Simulation summary

Compound & System & Functional & Remark & Transition level above valence band of amorphous Si3N4 (+1/0) [eV] \\
\hline
oxygen interstitial close to the SiO₂/Si₃N₄ interface & site in a-SiO₂ at 1.9 Å from interface no. 1, coordinated by 2 Si in the +2 state and by 2 Si in the -2 state & TASK & one site in one model; includes a wider rearrangement of the stack; the defect moves or rebonds away from this site; not converged with the cell's size; the same calculation in HSE06 missed its lab check & 0.52 \\